DFT results

When (110) cleavage of cubic indium(III) arsenide [F-43m, no. 216] (cleaved between atomic layers 2.16 Å apart, each surface terminated by both In and As) is calculated with DFT-r2SCAN (remark: on a k-mesh that may miss the band edges), the computed Eg with the two halves rigidly pulled apart by 0.15 Å is 0.00 eV, the computed Eg with the two halves rigidly pulled apart by 0.3 Å is 0.00 eV, the computed Eg with the two halves rigidly pulled apart by 0.45 Å is 0.00 eV, the computed Eg with the two halves rigidly pulled apart by 0.6 Å is 0.00 eV, the computed Eg with the two halves rigidly pulled apart by 0.65 Å is 0.00 eV and the computed Eg with the two halves rigidly pulled apart by 0.8 Å is 0.07 eV.
When gaseous W(OMe)2⁻ (quartet, anion of: dimethoxotungsten) is calculated with ωB97X-D3(BJ) (remark: the ion is at best metastable), the W–O interatomic distance (central atom to ligand) is 1.963 Å and the angle between two W–O bonds is 174 °.
We ran DFT (LDA) on a 4-layer stack of WSi2N4 in AbBcBbA BcCaCcB AbBcBbA BcCaCcB stacking (sites lettered from the bottom, anions in capitals) (remark: not checked against measurements; the LDA lacks long-range dispersion) and found that its binding energy per interface between layers is 9.83 meV/Å^2.
When acetylacetone (enol) adsorbed on amorphous Si3N4 with 4.3 NH2 and 4.3 NH per nm² (molecularly adsorbed at 0.86 per nm²) is calculated with r2SCAN+rVV10 (remark: not checked against measurements; one small patch, and a learned potential made the glass; the surface is metastable, as it has a lower form), the adsorption energy, negative when adsorption is favourable is -0.70 eV.
When the elementary step Pt(CH₂)* + * → Pt* + CH₂* on Pt(111) is calculated with harmonic transition-state theory on optB88-vdW//rev-vdW-DF2 (remark: the same calculation in rev-vdW-DF2 missed its lab check on barriers), the log10(kf/s⁻¹) at 200 °C is 4.8, the log10(kf/s⁻¹) at 300 °C is 6.2, the log10(kf/s⁻¹) at 400 °C is 7.2 and the log10 of the site-normalized backward rate constant in s⁻¹ at unit coverages, 300 °C is 9.0.
When polar Pca2₁ ZrO₂ with cation-site fractions of 6.25% Ga and 6.25% Nb (stress-free cell, one SQS of composition Zr₂₈Ga₂Nb₂O₆₄, uniform +P to -P reversal, polar ↔ spacer layers) is calculated with DFT-PBEsol (remark: not checked against measurements), the total energy change on polarization reversal with the dopant configuration frozen is 8.2 meV per formula unit and the switched charge density along c divided by two (Ps) is 49.4 μC cm⁻².
When tetragonal Bi2 Cu2 O4 Se2 Y1 [I4/mmm, no. 139] (after r2SCAN structural relaxation) is calculated with DFT-HSE06, the average Fermi velocity is 4.62 ×10⁵ m/s.
We ran r2SCAN+rVV10 on wurtzite AlN co-doped with Ca (8.33% of cation sites) and Ti (8.33% of cation sites) ((0001) thin film under +2% biaxial strain, one quasirandom Al₄₀Ca₄Ti₄N₄₈ supercell, monodomain state) (remark: not checked against measurements) and found that its e33 piezoelectric coefficient is 2.18 C m⁻², its e31 piezoelectric coefficient is -0.45 C m⁻², its e15 piezoelectric coefficient is -0.18 C m⁻² and its substrate-clamped piezoelectric coefficient (e31,f) is -1.45 C m⁻².
When Ga on Te's site in free-standing monolayer GaTe is calculated with rev-vdW-DF2 (remark: such values missed their lab check), the E(2+/+) - E_VBM is -0.64 eV, the E_CBM - E(2+/+) is 2.10 eV, the (+2/+1) charge transition level relative to the vacuum level is -6.14 eV, the E(+/0) - E_VBM is 0.05 eV, the E_CBM - E(+/0) is 1.40 eV and the (+1/0) charge transition level relative to the vacuum level is -5.45 eV.
When interstitial H (2.4 Å into the amorphous HfO2 from the electrode's outer plane; nearest its centre are H at 0.0 Å, O at 1.0 Å and O at 2.5 Å) in a stack of amorphous HfO2 between TiN(001) electrodes with 5.2 more O per nm² is calculated with PBEsol on r2SCAN geometries (remark: atoms' shifts narrowly missed their lab check; one small model of the interface; the stack has a lower, rebuilt form), the defect-induced O 1s BE shift in the initial-state approximation (one atom, 1.0 Å from the defect center) is 0.57 eV, the defect-induced O 1s XPS binding energy shift in the initial-state approximation, averaged over 2 atoms located 2.5 Å from the center of the defect is 0.06 eV, the defect-induced Ti 2p BE shift in the initial-state approximation (one atom, 2.5 Å from the defect center) is 0.52 eV, the defect-induced O 1s BE shift in the initial-state approximation (one atom, 2.6 Å from the defect center) is 0.07 eV, the defect-induced O 1s BE shift in the initial-state approximation (one atom, 2.7 Å from the defect center) is 0.07 eV and the defect-induced N 1s BE shift in the initial-state approximation (one atom, 2.8 Å from the defect center) is 0.10 eV.
We ran r2SCAN+rVV10 with HSE06 band edges on a cerium dopant on a boron site in hexagonal boron nitride (remark: not checked against measurements) and found that its upper limit of the stable charge-state range is 1 e and its lowest stable defect charge state is -1 e.
We ran transition-state theory on r2SCAN+rVV10 on the reaction Ru(EtCp)(NC4H4) → C11H12NRu* + H* (by C-H scission; Ru(EtCp)(NC4H4) = (ethylcyclopentadienyl)(pyrrolyl)ruthenium) at a full inhibitor layer of butanethiol (bound by BuSH → C4H9S* + ½ H2; 5.7 per nm²) on clean (0001) facet of Ru (1.57 nm² supercell, gas pressure 10 Pa) (remark: not checked against measurements; from a constrained structure, not a true saddle; the final products' energy is unknown; the inhibitors move aside, over an unknown barrier; with estimated vibrations) and found that its log10 of the net rate per site in s⁻¹ at 150 °C, ignoring competing reactions is -57.0, its log10 of the net rate per site in s⁻¹ at 250 °C, ignoring competing reactions is -46.4 and its log10 of the net rate per site in s⁻¹ at 350 °C, ignoring competing reactions is -39.2.
We ran RPBE ΔSCF on r2SCAN+rVV10 geometries on an I atom (bonded to Si of the surface) of reacted SiH2I2 (split into SiH2 (on Ni and Si), I (on Ni) and I (on Si)) on clean (010) face of orthorhombic NiSi (Pnma, shortest axis b) (coverage = 0.89/nm2) (remark: its lab check passed, but had no case like this; the thin slab distorts; the surface is metastable, as it has a lower form; other products may be lower) and found that its EB(I 3d5/2) (EF = 0, calibrated to one experimental line) is 619.28 eV.
When gaseous BMe2(OAc) (name: (acetato)dimethylborane) is calculated with ωB97M-V without VV10//ωB97X-D3(BJ), the electric dipole moment is 2.85 D.
We ran PBEsol at r2SCAN's lattice on the complex formed by a platinum substitutional and a boron substitutional in elemental silicon-I (charge -1, Cs symmetry, local vibrational mode: the highest of 3, mainly a stretch of Si-B) and found that its harmonic mode frequency ω (64-site supercell, Brillouin zone sampled at one point) is 710 cm⁻¹.
We ran DFT-PBEsol on a hydrogen dopant on an arsenic site in zincblende gallium(III) arsenide [F-43m, no. 216] (q = +2, with off-site relaxation of the hydrogen atom) (remark: rough, as an atom is too loosely held to be harmonic) and found that its radial force constant for the shortest H–Ga contact (counting Ga atoms neighbouring H or its unrelaxed site) is 8.5 eV/Å² and its H–Ga bond-stretching force constant (2nd to 4th closest Ga atoms among the neighbours of H and of its original site) is -0.5 eV/Å².
When the complex formed by an indium vacancy defect and a zinc dopant on an indium site in cubic indium sesquioxide (charge -1, spin 1/2, on the In site with 6 O at a mean 2.18 Å and the In site with 6 O at a mean 2.19 Å, about C1 symmetry, nucleus: O with 1 O at 1.31 Å and 1 In at 2.35 Å, 1.31 Å from the atom with the most spin) is calculated with PBEsol on HSE06 geometries, the isotropic ¹⁷O HFCC is -21.8 MHz, the ¹⁷O dipolar hyperfine coupling T (A∥ = a_iso + 2T) is -68.7 MHz, the electric quadrupole interaction constant eQV_zz/h of O-17 is -13.0 MHz and the Voronoi spin population of the atom is 0.408 electrons.
When the 90° (edge) 1/2⟨111⟩ dislocation in cubic wolfram [Im-3m, no. 229] (b ∥ ⟨111⟩ with b = 1/2⟨111⟩, ξ ∥ ⟨112⟩, (110) glide plane, periodic array of dipoles with cores spaced 24 Å) is calculated with RPBE on PBEsol geometries (remark: not checked against measurements), the dislocation energy per unit length, including core and elastic contributions is 2.039 eV/Å.
We ran HSE06 on r2SCAN geometries on a Zn atom (bonded to 4 O; 3.90 Å from the defect) at an O vacancy (charge 0; the missing O was bonded to 1 Ga and 3 Zn; nearest metals Zn at 2.1 Å, Zn at 2.1 Å, Zn at 2.5 Å, Ga at 2.6 Å and Ga at 3.1 Å) in amorphous multicomponent oxide with In, Ga and Zn cations in a mole ratio of 1:3:6 (remark: such values missed their lab check; a learned potential made the glass; the sign means little, as η is near 1) and found that its ⁶⁷Zn NQCC (C_Q) is -16.6 MHz.
When the model's 18 O atoms bonded to two Si in the amorphous SiO2 on the channel's upper face in a stack of Al₂O₃ on Si(001) with an interfacial SiO₂ layer is calculated with PBEsol on HSE06 geometries (remark: atoms' shifts narrowly missed their lab check; one small model of the interface), the mean O 1s core-electron binding energy (CEBE) shift in the initial-state picture, relative to the mean CEBE inside the amorphous SiO₂ atop the channel is -0.02 eV, the min. ΔEB(O 1s) (initial state, relative to mean EB inside amorphous SiO₂ on the channel top surface) is -0.22 eV and the O 1s initial-state CLS, maximum (ref. mean line inside a-SiO₂ on top channel face) is 0.42 eV.
We ran BEEF-vdW on rev-vdW-DF2 geometries on an ordered monolayer of the silanetriol C12H28O3Si (O-H* + R-Si(OH)3 → O-Si(OH)2R* + H2O, R = dodecyl) on 4H-SiC(0001), with one OH on each top Si atom (remark: not checked against measurements; on the hexagonally stacked one of this polytype's two terraces; the silanes aren't cross-linked; a small difference, which magnifies errors) and found that its ΔE per added molecule (3.49 → 4.07 molecules/nm², ΔE < 0 favorable) is -0.2 eV and its ΔE per added molecule (4.07 → 4.88 molecules/nm², ΔE < 0 favorable) is 3.4 eV.
When a free-standing (-101) film of 8 cation layers cut from monoclinic (P21/c) HfO2 (bare) is calculated with r2SCAN+rVV10 (remark: not checked against measurements), the surface energy γ (mean of both faces) is 1.85 J m⁻², the energy measured from that of the bulk P21/c monoclinic structure is 500.7 meV per cation and the magnitude of the vacuum-level step across the film is 0.01 eV.
We ran transition-state theory on rev-vdW-DF2//r2SCAN+rVV10 (no better than guessing on published processes) on the initial uptake of MoCl5 after the inhibitor bis(dimethylamino)dimethylsilane (100 Pa; a full layer wherever it stays) on bare Mo(110) versus AlN(0001), with NH2 on three in four of the top Al atoms and NH3 on the rest (precursor at 10 Pa) (remark: this method missed its lab check on sticking probabilities; first steps on ideal surfaces, not a film's selectivity; this approach missed its lab check on selectivity; uptake on AlN may be too low; uptake on Mo(110) is rough) and found that its log10(R_Mo(110)/R_AlN) for uptake at 250 °C is 4.6, its log10(R_Mo(110)/R_AlN) for uptake at 400 °C is 4.7 and its log10(R_Mo(110)/R_AlN) for uptake at 550 °C is 4.7.
We ran ωB97M-V//ωB97X-D3(BJ) on gaseous Zr(NEtMe)2 (name: bis(ethylmethylamido)zirconium) and found that its weight of Zr-centered 5s orbitals in the relaxed anion's excess-electron orbital is 57 %, its weight of Zr-centered 4d orbitals in the relaxed anion's excess-electron orbital is 26 %, its contribution from outside the free atoms' occupied shells to the extra electron's orbital in the optimised anion is 12 % and its rms radius of the added electron's orbital at the anion equilibrium geometry is 2.8 Å.
We ran DFT-r2SCAN on Al on Ga's site next to Si on Ga's site in InGaZnO4 [P2/m] (Ga and Zn ordered in rows, charge +1, C1 but nearly Cs symmetry, local vibrational mode: the 6th highest of 6) (remark: its lab check passed, but had no case like this; may lie within the host's longitudinal optical band) and found that its ω_harm is 715 cm⁻¹.
When O atoms randomly occupying interstitial sites in tetragonal zirconium trialuminide [I4/mmm, no. 139] (D023 phase, concentration of 2.9 per 100 lattice sites) is calculated with DFT-PBEsol, the minimum O–O nearest-neighbor distance is 2.56 Å, the shortest O–Zr distance is 2.16 Å, the shortest O–Al distance is 1.82 Å, the minimum Zr–Zr nearest-neighbor distance is 3.87 Å, the shortest Zr–Al distance is 2.77 Å and the minimum Al–Al nearest-neighbor distance is 2.65 Å.
We ran r2SCAN+rVV10 on rev-vdW-DF2 geometries on an ordered monolayer of the alcohol C12H26O (R-OH → RO* + H*, R = dodecyl, H* on a surface anion) on clean monoclinic WO₃(001) (remark: not checked against measurements; a small difference, which magnifies errors; at one density or more, protons moved, so the layer isn't quite the equation's product) and found that its ΔE per added molecule (1.84 → 3.69 molecules/nm², ΔE < 0 favorable) is -2.5 eV.
We ran DFT-r2SCAN on rhombohedral Be17 Ta2 [R-3m, no. 166] (after r2SCAN structural relaxation) and found that its ballistic-limit conductance per cross-sectional area, current crossing the (0001) plane is 0.508 ×10¹⁵ S/m², its ballistic-limit conductance per cross-sectional area, current crossing the (10-10) plane is 0.472 ×10¹⁵ S/m², its ballistic-limit conductance per cross-sectional area, current crossing the (11-20) plane is 0.468 ×10¹⁵ S/m² and its ballistic-limit conductance per cross-sectional area, current crossing the (10-11) plane is 0.485 ×10¹⁵ S/m².
When atomic Si on the Al/Sc-terminated Al3Sc(111) surface (1.1 Si atoms/nm², most stable site) is calculated with BEEF-vdW on rescaled rev-vdW-DF2 geometries (remark: the same calculation in rev-vdW-DF2 missed its lab check on pure metals), the adsorption energy (Si taken from solid Si, negative if exothermic) is -0.30 eV.
When a Ga atom (bonded to 4 O; to 5 O without the defect; 2.98 Å from the defect) at interstitial H (charge -1; as H on metal; nearest metals Ga at 1.7 Å, In at 2.0 Å, In at 2.7 Å, Ga at 3.0 Å and In at 3.6 Å) in amorphous In-Ga oxide (In:Ga = 1:1) is calculated with HSE06 on r2SCAN geometries (remark: such values missed their lab check; a learned potential made the glass; usually not the lowest form at this charge), the C_Q(⁷¹Ga) is -14.6 MHz.
When the formation of the SnCl(NH₂)₂⁺/Cl⁻ ion pair in electron collisions with free SnCl₂(NH₂)₂ molecules is calculated with PBE0-D3(BJ)//ωB97X-D3(BJ) (remark: not checked against measurements), the thermochemical threshold at 0 K is 7.50 eV.
When gaseous TaPhF4⁻ (doublet, anion of: tetrafluoro(phenyl)tantalum) is calculated with ωB97X-D3(BJ), the E_ZPE is 2.626 eV.